Simulation summary

RbAm2SbS8 (space group Cm) by r2SCAN+rVV10 => g(E_F) 0.31 per eV per atom
LiMo6S8 (space group R-3) by r2SCAN => g(E_F) 0.52 per eV per atom
Y3Pd2In2 intermetallic (space group No. 65) by r2SCAN => g(E_F) 0.49 per eV per atom
SrPd4Bi intermetallic (space group No. 216) by r2SCAN => g(E_F) 0.95 per eV per atom
gold indium antimonide (Au6InSb) (space group No. 123) by r2SCAN => g(E_F) 0.33 per eV per atom
strontium zinc gallium germanide (SrZnGa2Ge) (space group No. 44) by r2SCAN => g(E_F) 0.20 per eV per atom
CaYPt4 intermetallic (space group No. 216) by r2SCAN => g(E_F) 0.71 per eV per atom
strontium rhodium iridium antimonide (Sr2RhIr3Sb4) (space group No. 115) by r2SCAN => g(E_F) 0.42 per eV per atom
lanthanum yttrium sulfide (LaY2S4) (space group No. 63) by r2SCAN => g(E_F) 0.24 per eV per atom
cesium graphite (space group No. 191) by r2SCAN => g(E_F) 0.21 per eV per atom
Ba2Li4GeSi (space group No. 25) by r2SCAN => g(E_F) 0.079 per eV per atom
copper mercury indium sulfide (CuHg2InS4) (space group No. 31) by r2SCAN => g(E_F) 0.003 per eV per atom